DFT results

HSE06 gives Hf$_{3}$SiO$_{8}$ (Cmmm) (Pmmm order) a calculated band gap of 4.43 eV.

r2SCAN predicts that CrSb$_{3}$Fe$_{2}$O$_{9}$ (C2/m) has a largest spin moment on one atom of 3.980 μB.

PET-OMat-S (machine-learned potential) gives PtNi$_{6}$Al (P4/mmm) a shear modulus (Hill average) of 83.08 GPa, a Young's modulus (Hill average) of 218.2 GPa, an elastic constant C11 of 260.2 GPa, an elastic constant C12 of 159.8 GPa, an elastic constant C13 of 163.4 GPa and an elastic constant C33 of 259.1 GPa.

PBEsol gives zinc-blende tin carbide (+0.8% uniaxial strain along [110]) an energy relative to the unstrained cell of 0.640 meV/atom.

LDA predicts that Bi2Mn2O3Se2 (I4/mmm) (remark: not the ground state) has a magnetic moment of 0.92 μB per atom.

PBEsol predicts that HgZnSSe (R3m) (+1.5% biaxial strain in the (0001) plane) has a volume of 24.3 Å³ per atom.

rSCAN gives ScAl$_{3}$O$_{6}$ (R3) (-1.5% biaxial strain in the (0001) plane, other dimensions held) an electron effective mass of 2.59 electron masses.

PBE gives AuCu$_{7}$O$_{4}$ (C2/m) a density of 6.951 g/cm³, a mean distance to the nearest neighbour of 1.889 Å, a lattice constant a of 6.235 Å and a lattice constant b of 6.150 Å.

MACE-MPA-0 (machine-learned potential) gives Mg$_{6}$SeTe$_{5}$ (Cmmm) a volume of 25.9 Å³ per atom.

MACE-MPA-0 (machine-learned potential) gives Ba2SrTi3O9 (P4mm) (+1.5% biaxial strain in the (100) plane) an energy relative to the unstrained cell of 3.241 meV/atom and a mean in-plane stress, positive in tension of 2.519 GPa.

PW91 gives B2 MgAg a bulk modulus of 67 GPa. In the lab, it shows a bulk modulus of 67.6 GPa (beta', single crystal, 150 K, from single-crystal elastic constants).

EAM (force field) gives Co$_{3}$Ni$_{4}$Cu (P4mm) a bulk modulus of 170 GPa.

PET-OMat-S (machine-learned potential) predicts that rock-salt hafnium carbide (Fm$\bar{3}$m) (-2.4% biaxial strain in the (001) plane, other dimensions held) (remark: without LO-TO splitting) has a highest zone-center phonon of 452 cm⁻¹.

PBE gives In$_{3}$Ga$_{2}$N$_{2}$As$_{3}$ (R3m) a formation energy of 0.07 eV per atom.

PBEsol gives PdCu$_{7}$In$_{4}$ (P$\bar{3}$m1) a lattice constant a of 4.346 Å, a lattice constant c of 10.83 Å, a density of 9.472 g/cm³, a mean distance to the nearest neighbour of 2.613 Å, a shortest distance from Cu to its first shell of neighbours of 2.582 Å and a longest distance from Cu to its first shell of neighbours of 3.202 Å.

EAM (force field) gives Mo$_{6}$Cu$_{7}$ (R$\bar{3}$m) (+3% biaxial strain in the (0001) plane) a volume of 14.5 Å³ per atom.

PBEsol gives La$_{2}$CdSn (Amm2) a density of states within about 0.2 eV of the Fermi level of 1.317 states/eV per atom and a mean Fermi velocity of 1.867 10⁵ m/s.

PBE+D3(BJ) predicts that HfZrSnS6 (P3m1) (-1% biaxial strain in the (0001) plane) has a lattice constant a of 3.597 Å, a lattice constant c of 17.34 Å, a density of 4.965 g/cm³, a mean distance to the nearest neighbour of 2.549 Å, a shortest distance from Zr to its first shell of neighbours of 2.547 Å and a longest distance from Zr to its first shell of neighbours of 2.548 Å.

PBEsol predicts that PbCuO$_{2}$ (P4/mmm) has a volume of 13.5 Å³ per atom.

PBE gives trigonal TaZrNbS₆ (P3m1) a density of states within about 0.2 eV of the Fermi level of 0.294 states/eV per atom.

PBE0@PBE gives In$_{2}$Ga$_{2}$SSe$_{3}$ (P3m1) (+1% biaxial strain in the (0001) plane) a calculated smallest direct gap of 1.369 eV.

PBEsol gives CSi$_{7}$ (Amm2) a density of states within about 0.2 eV of the Fermi level of 0.111 states/eV per atom.

PBE gives an atomically thin sheet of boron nitride a mean in-plane Young's modulus of the sheet of 273.0 N/m.

r2SCAN predicts that platinum dialuminide (I4/mmm) (-3% biaxial strain in the (001) plane) (remark: without LO-TO splitting) has a highest zone-center phonon of 437 cm⁻¹.